Simulation summary

1. Sr2MoO5 (C2/m): DFT (r2SCAN) (remark: elastically unstable) single-crystal elastic constant C11 71.4 GPa, single-crystal elastic constant C12 36.3 GPa, single-crystal elastic constant C13 15.5 GPa, single-crystal elastic constant C22 81.5 GPa, single-crystal elastic constant C23 9.4 GPa, single-crystal elastic constant C33 63.6 GPa
2. monoclinic NbI₃ (niobium(III) iodide) (C2/m): hybrid DFT (HSE06) calculated minimum direct band gap 1.10 eV